Calculated properties

## bare W(110) slab, reaction Ru(tmm)(CO)3 → Ru(tmm)(CO)2* + CO* (Ru(tmm)(CO)3 = tricarbonyl(trimethylenemethane)ruthenium) at a full inhibitor layer of pyridine (bound by pyridine → C5H4N* + ½ H2; 4.7 per nm²), 1.48 nm² periodic slab model
rev-vdW-DF2//r2SCAN+rVV10 results
remark: not checked against measurements; a higher saddle may lie on the way; an unconfirmed saddle; the inhibitors move aside, over an unknown barrier
ΔE‡ relative to the separated reactants: 2.37 eV
reaction barrier from the adsorbed state: 2.77 eV
change in transition-state energy on inhibition, inhibited minus uninhibited, most favourable site on each surface: 7.29 eV

## asymmetric Σ9 [1-10] tilt boundary in face-centred cubic aluminum with boundary plane (771) in one grain and (-5-57) in the other
GGA-PBEsol results
remark: not checked against measurements
separation work: 1.70 J/m2

## gas-phase dissociative ionization e⁻ + GeMeBr3 → GeBr3⁺ + CH3 + 2 e⁻
B2GP-PLYP-D3(BJ)//ωB97X-D3(BJ) results
remark: not checked against measurements
thermochemical threshold at 0 K: 11.21 eV

## amorphous In-Zn-O with In:Zn = 1:3, Zn atom (bonded to 4 O; 3.31 Å from the defect) at interstitial H (charge -1; as a hydroxyl; nearest metals Zn at 2.3 Å, Zn at 2.5 Å, Zn at 2.6 Å, In at 2.7 Å and Zn at 3.0 Å)
r²SCAN results
remark: such values missed their lab check; a learned potential made the glass; it may ionize in a larger cell; metals trap two of the electrons, and in HSE06 such forms are almost never as stable as charge +1
⁶⁷Zn C_Q: 22.2 MHz
quadrupolar asymmetry parameter η_Q: 0.63

## Cu(111) (clean surface), surface Cu atom (bonded to 9 Cu, and to O of the adsorbate; 0.1 Å above the adsorbate-free surface's top heavy atom) beside reacted SOCl2 (split into OS (on Cu) and 2 × Cl (on Cu)), coverage = 1.14/nm2
RPBE ΔSCF on r2SCAN+rVV10 geometries results
remark: other products may be lower
Cu 2p3/2 core-electron binding energy (CEBE) from E_F on a scale anchored to one measured line: 932.50 eV
copper 2p3/2 core-electron binding energy shift (ΔCEBE) from the same level in the substrate: -0.31 eV

## siloxane-bridged α-quartz SiO2(0001) with 4.9 HF/nm² adsorbed on the bare surface, removal of one surface atom as H2O(g), in-plane supercell area: 1.44 nm2
rev-vdW-DF2//r2SCAN+rVV10 results
remark: not checked against measurements; a rebuilt layer, which a real surface needn't reach; an upper bound
ΔE_removal at the most favorable site found, with any ligands drawn from the surface: 1.27 eV

## Σ3 (44-5)/(-2-27)[1-10] asymmetric tilt grain boundary in fcc Ir
r2SCAN + Landauer transport results
remark: this method missed its lab check
resistance–area product (RA): 0.560 fΩ m²
mean electron reflection probability for incidence from the (44-5) grain: 50.9 %
mean electron reflection probability for incidence from the (-2-27) grain: 54.2 %
area-normalised Landauer conductance, G/A: 0.9383 ×10¹⁵ S/m²

## sinoite (Si2N2O), pair made of an O vacancy and Al at the Si position, charge state 0, total spin 1/2, approximate point group C1
r2SCAN on HSE06 geometries results
remark: this charge is never the stable one
total aluminum spin population: 0.20 electrons
total nitrogen spin population: 0.32 electrons
total oxygen spin population: 0.03 electrons
total silicon spin population: 0.46 electrons

## pair of neutral Sr and Zr atoms in vacuum, energy: CM frame, scattering: classical, potential: repulsive part, state: lowest found
scalar-relativistic LDA results
remark: not checked against measurements
momentum transfer cross-section σ_mt at a collision energy of 100 eV: 4.96 Å²
momentum transfer cross-section σ_mt at a collision energy of 300 eV: 3.09 Å²
momentum transfer cross-section σ_mt at a collision energy of 1000 eV: 1.63 Å²
momentum transfer cross-section σ_mt at a collision energy of 3000 eV: 0.846 Å²

## amorphous multicomponent oxide with In, Ga and Zn cations in a mole ratio of 5:1:6, O atom (bonded to 4 In; 2.32 Å from the defect) at interstitial H (charge +1; as a hydroxyl; nearest metals Zn at 2.3 Å, Zn at 2.5 Å, In at 2.5 Å, In at 2.7 Å and In at 2.9 Å)
LAK on r2SCAN geometries results
remark: such values missed their lab check; a learned potential made the glass
C_Q (e²qQ/h) of ¹⁷O: 1.63 MHz

## Ru on free-standing pristine 1L h-BN under +4% biaxial strain (tensile)
r2SCAN+rVV10 results
remark: this method missed its lab check
−ΔE_ads at the most stable site, relative to the free atom: 1.27 eV
E_TS − E_free atom for penetration through the sheet: 3.21 eV
adsorption energy at the most stable site relative to bulk Ru, negative if more stable than the bulk: 5.40 eV
transition-state energy of through-layer migration, bulk ruthenium as reference: 9.89 eV

## amorphous In-Zn-O with In:Zn = 5:1, O atom (bonded to 2 In and 1 Zn; 1.77 Å from the defect) at interstitial H (charge -1; as a hydroxyl; nearest metals Zn at 2.1 Å, In at 2.5 Å, In at 2.5 Å, In at 2.6 Å and In at 3.2 Å)
r²SCAN results
remark: such values missed their lab check; a learned potential made the glass; it may ionize in a larger cell; metals trap two of the electrons, and in HSE06 such forms are almost never as stable as charge +1
C_Q (e²qQ/h) of ¹⁷O: 4.42 MHz
quadrupolar asymmetry parameter η_Q: 0.46